Computed values

Si2H6* → SiH3SiH2* + H* on CoSi(100) (Co/Si-terminated) with 0.6 nm⁻² of preadsorbed 1,4-diisopropyl-1,4-diazabutadiene, 1.56 nm² cell, iPr-dad: 1,4-diisopropyl-1,4-diazabutadiene by harmonic transition-state theory on optB88-vdW//rev-vdW-DF2 (remark: the same calculation in rev-vdW-DF2 missed its lab check on clean surfaces' barriers) → base-10 logarithm of the per-site reverse rate constant in s⁻¹ at 300 °C and unit coverages 5.6, log10 γ (reaction probability per gas-phase collision with the surface, no blocking by the layer, 300 °C) 0.0
homogeneous gas-phase ligand metathesis Nb(CH3O)5 + SiH3N(CH3)2 → Nb(N(CH3)2)(CH3O)4 + SiH3OCH3 by ωB97M-V//ωB97X-D3(BJ) → Eckart tunnelling correction κ for the highest-energy TS at 100 °C 1, Eckart tunnelling correction κ for the highest-energy TS at 200 °C 1, Eckart tunnelling correction κ for the highest-energy TS at 300 °C 1, Eckart tunnelling correction κ for the highest-energy TS at 400 °C 1
an extra Ir atom in organosilicate glass (SiCOH) with CH2 as a quarter of its bridges, charge 0, mean over cells' lowest sites by r²SCAN (remark: this method missed its lab check; the glass is a bond-switching model) → distance from Ir to its nearest neighbor 2.04 Å
wurtzite aluminium nitride (P6_3mc, No. 186), B–O defect pair (BAl–ON), charge 0, Cs symmetry, local vibrational mode: the only one, mostly of atoms other than the defect's B and O, in a phonon gap by r²SCAN (remark: its lab check passed, but had no case like this) → Δω_harm (¹¹B→¹⁰B at defect B) 1.5 cm^-1
clean rutile GeO2(110), ordered monolayer of the phosphonic acid C6H7O3P (R-PO(OH)2 → RPO3H* + H*, R = phenyl, H* on a surface anion), 2.8 molecules per nm², 1 per cell by optB88-vdW on rev-vdW-DF2 geometries (remark: this kind of calculation missed its lab check; sensitive to the slab's thickness; such changes were mostly too negative) → work function change upon coating (vacuum level shift, no band bending) -2.57 eV
cubic Y2O3 (Ia-3), F on O's site next to a vacancy of O, charge 0, spin 1/2, about C1 symmetry, nucleus: Y with 6 O at 2.26 to 2.34 Å, 3.75 Å from the atom with the most spin by HSE06 (remark: hardly checked against measurements for such a metal; the orbital term is left out, and may be large; the isotropic part lacks core polarization) → ⁸⁹Y principal hyperfine coupling constant (smallest in magnitude) -11.4 MHz, ⁸⁹Y HFC principal value (middle in magnitude) -11.8 MHz, yttrium-89 principal hyperfine coupling of greatest magnitude -14.4 MHz
Si(100)-(2×1), with one NH2 and one H on each dimer, and every NH2 on the same side of the row, C atom (bonded to 3 H and C; one of 3 alike) of intact adsorbed GaEt3, coverage 0.85 per nm² by PBEsol ΔSCF on r2SCAN+rVV10 geometries (remark: its lab check passed, but had no case like this) → C 1s binding energy (referenced to the vacuum level of the adsorbate-free surface, calibrated to one measured line) 288.47 eV
the aqueous cleavage of the Mo-O bond of MoO2(OH)-OMoO2OH (a cluster model of MoO3) by water, no further explicit waters, etchant at 1 mol/L, hydrolysis by PBE0-D3(BJ)/SMD//B3LYP-D4 (remark: this method missed its lab check; includes the metal's uptake of water; the metal may hold too few waters; forms with a further bridge, which can be much lower, were left out) → relative Gibbs energy of the pre-reactive complex (25 °C, separated reactants as zero) 0.2 kJ/mol, free energy barrier to Mo–O bond breaking measured from the isolated reactants at 25 °C 35.1 kJ/mol, ΔG of the product complex vs. separated reactants (25 °C) 22.6 kJ/mol
anatase TiO2(001) hydroxylated to 4.7 terminal OH groups/nm², Hf atom (bonded to 4 I, and to 2 O of the surface) of intact adsorbed HfI4, coverage 0.78 per nm² by r2SCAN ΔSCF on r2SCAN+rVV10 geometries (remark: its lab check passed, but had no case like this; the real surface's full reconstruction is left out; its calibration, in a metal, may not carry over; less sure for a transition metal in a compound) → Hf 4f7/2 binding energy (referenced to the vacuum level of the adsorbate-free surface, calibrated to one measured line) 22.38 eV
AlP (F-43m) with C on 3.12% of the P sites (7.6×10²⁰ cm⁻³), periodic array of neutral dopants, at the undoped r2SCAN lattice, no spin-orbit coupling by r²SCAN (remark: not checked against measurements) → band velocity at the Fermi surface normalized to the undoped band's (corrected for the dopant array's band folding) 0.98, spectral weight of the band crossing E_F after unfolding 97 %, proportion of the band's wavefunction weight on C sites at E = E_F 2.0 %, pre-doping band weight on the replaced atom at E_F 2.6 %
amorphous indium zinc oxide with an atomic In:Zn ratio of 5:1, O atom (neighbours In at 2.15 Å (which has 6 O), In at 2.18 Å (4 O), In at 2.20 Å (5 O), In at 2.22 Å (6 O); 3.3 Å from the defect) at an O vacancy with one H 2.5 Å away (charge 0; as H on metal; the missing O was bonded to 3 In and 1 Zn; the metals nearest to the vacant site are In at 2.0 Å, In at 2.4 Å, In at 2.5 Å, In at 2.5 Å and Zn at 3.7 Å) by LAK on r2SCAN geometries (remark: not checked against measurements; a learned potential made the glass; it may ionize in a larger cell; this form is never the stable one in HSE06) → ¹⁷O isotropic hfcc -43.8 MHz, ¹⁷O HFC tensor principal value of least magnitude -35.5 MHz, intermediate-magnitude principal component of the oxygen-17 hyperfine interaction -35.7 MHz, ¹⁷O HFC tensor principal value of greatest magnitude -60.1 MHz
alpha-cristobalite SiO2 (101) surface carrying 4.9 × 10¹⁴ single silanols/cm², band of the symmetric N-C stretch of CH3 bonded to N (mixed with the torsion of OH bonded to Si; the lower in wavenumber of 2 such; one mode per cell) at the reacting site after the step O-SiMe3* + SiH(NMe2)3 → O-SiH(NMe2)2* + SiMe3(NMe2) (earlier: SiMe3(NMe2) binds at O-H and loses NMe2 as HNMe2), 1.6 nm² cell by rev-vdW-DF2 (remark: the product may have lower forms) → mean bond distance of the stretching bonds 1.472 Å
GaAs(110) with Ga-OH and As-H surface groups, one on each top Ga and As atom, reaction O-H* + Ti(NMe2)4 → O-Ti(NMe2)3* + HNMe2 (first ligand exchange), 1.35 nm² cell by rev-vdW-DF2//r2SCAN+rVV10 (remark: r2SCAN+rVV10 missed its lab check on barriers) → activation energy from the adsorbed state 0.23 eV, ΔE_TS with reactants at infinite separation as reference -0.64 eV, reverse activation energy from the adsorbed products 0.67 eV
SiF3I adsorbed on Si-terminated HfSi(210) (axes b < c < a) by rev-vdW-DF2 → minimum bond length from adsorbed-species iodine to surface hafnium 3.04 Å, intra-adsorbate F–Si bond length 1.58 Å, intra-adsorbate Si–I bond length 2.46 Å
sphalerite-type cadmium(II) telluride, Sb-on-Cd substitution (SbCd), net spin 0 μB at charge +1 and 1 μB at charge 0 by DD-r2SCAN → (+/0) CTL above the VBM 1.41 eV, donor ionization energy (+/0) 0.39 eV
HF-induced splitting of SiF3-OSiH3 (SiO2 model cluster) at its Si–O bond under aqueous conditions, no further explicit waters, etchant at 1 mol/L, associative path by DLPNO-CCSD(T)/CBS//B3LYP-D4 plus ωB97M-V/SMD solvation (remark: this method missed its lab check) → effective activation Gibbs energy at 25 °C (maximum rise above the lowest preceding minimum, reactants included) 114.6 kJ/mol, base-10 logarithm of the per-bond Eyring rate in s⁻¹ at 25 °C and an etchant concentration of 1 mol L⁻¹ -7.3
MgZnO2 (Pmc2₁) with 12.5% Al substitution for Mg (2.6×10²¹ cm⁻³), ordered alloy, periodic array of neutral dopants, at the undoped r2SCAN lattice, no spin-orbit coupling by HSE06 on r2SCAN geometries (remark: not checked against measurements) → impurity scattering potential for electrons (rms matrix element times cell volume) at q = 0.96 Å⁻¹ and 1.88 eV from the conduction band edge 20 eV Å³
anatase TiO2 with 2 In for Ti and 1 Mo for Ti in 16 formula units, lowest arrangement found, stress-free, space group C2, the ideal anatase cell's axes a ≤ b by PBEsol on r2SCAN+rVV10 geometries (remark: not checked against measurements) → average a-axis dynamical effective charge of titanium 6.40 e, avg. Ti Born effective charge (BEC, bb component) 6.40 e, mean Ti Born charge Z* parallel to the c axis 5.44 e, average a-axis dynamical effective charge of indium 4.00 e, avg. In Born effective charge (BEC, bb component) 4.00 e, mean In Born charge Z* parallel to the c axis 3.83 e
bare Ni(111) surface, ordered monolayer of the carboxylic acid C7HF5O2 (R-COOH → RCOO* + ½ H2, R = pentafluorophenyl) by BEEF-vdW on rev-vdW-DF2 geometries (remark: not checked against measurements; a small difference, which magnifies errors) → ΔE per added molecule (2.75 → 3.21 molecules/nm², ΔE < 0 favorable) -1.3 eV, ΔE per added molecule (3.21 → 3.85 molecules/nm², ΔE < 0 favorable) -1.6 eV
all-amorphous Al2O3-on-InGa3Zn2O8 stack, O atom (bonded to 1 Al at 1.76 Å, 1 Zn at 2.00 Å and 1 In at 2.11 Å; 2.4 Å from the defect's centre; 1.8 Å into the amorphous InGa3Zn2O8 from the interface) at N on O's site with added H (charge +4; spin moment 2 μB; 0.4 Å into the amorphous InGa3Zn2O8 from the interface) in a stack by HSE06 ΔSCF (remark: atoms' shifts narrowly missed their lab check; one small model of the interface; the mean of any spin-split line; includes a wider rearrangement of the stack; an unsure alignment) → O 1s CLS vs. mean BE inside defect-free a-InGa3Zn2O8 0.05 eV
gaseous TaCl4(hfac), name: tetrachloro(hexafluoroacetylacetonato)tantalum by binary-encounter-Bethe (BEB) theory on G0W0 levels//ωB97X-D3(BJ) (remark: not checked against measurements) → 12 eV total electron ionisation (EI) cross-section 0.277 Å², 15 eV total electron ionisation (EI) cross-section 2.98 Å², 20 eV total electron ionisation (EI) cross-section 9.33 Å², 30 eV total electron ionisation (EI) cross-section 20.1 Å², 50 eV total electron ionisation (EI) cross-section 30.5 Å², 70 eV total electron ionisation (EI) cross-section 33.8 Å²
reaction AlH(CH3)2* → AlH(CH3)* + CH3* on Al-terminated θ-CuAl2(001) precovered with 3.8 (Cp) per nm², 1.83 nm² cell by rev-vdW-DF2 (remark: this method missed its lab check on clean surfaces' barriers; the barrier may be far too high, as the path may not begin at the reactant's lowest pose; the saddle has no imaginary mode on a rigid slab; the surface itself rearranges; the layer rearranges into a higher form than its reference, and a lower one may exist; the search may have missed a lower arrangement of the layer) → E_TS relative to the gas-phase reactant 0.49 eV
Pd in place of one Pt atom 4.0 Å below the Si-terminated PtSi(011) surface, axes b < a < c by rev-vdW-DF2 → Δz of Pd from the topmost clean-surface atoms (positive outward) -3.94 Å, displacement Δr of Pd from its nominal lattice site 0.05 Å, closest palladium–silicon contact distance 2.43 Å, closest palladium–platinum contact distance 2.85 Å, q_Bader(Pd) -0.56 e, largest host-lattice atomic displacement u_max 0.06 Å
amorphous 3:2:1 indium-gallium-zinc oxide, O atom (bonded to 2 In and 2 Ga at 1.84 to 2.23 Å), defect-free, quenched sample 6 by r2SCAN with semicore states (remark: such values missed their lab check; a learned potential made the glass) → ¹⁷O quadrupolar coupling constant C_Q 2.22 MHz